r²SCAN run on tetragonal Fe2TeS6 (P4_2/mnm), at 5 GPa finished: magnetic moment per atom = 0.45 Bohr magnetons per atom